DFT results

According to r²SCAN, tetragonal Zr2Sb(001) surface [I4/mmm] (outermost layer Zr, subsurface Sb) has a change in distance of the outermost Zr atoms from the slab midplane on relaxation of -0.40 angstrom. At the r2SCAN with HSE06 band edges level, a Mo antisite on the Er site in monoclinic ErMoO4F [P2_1/c] shows a number of unpaired non-4f electrons (q = +3) of 0.00, a number of unpaired non-4f electrons (q = +2) of 1, a number of unpaired non-4f electrons (q = +1) of 2, a number of unpaired non-4f electrons (q = 0) of 3 and a number of unpaired non-4f electrons (q = -1) of 2.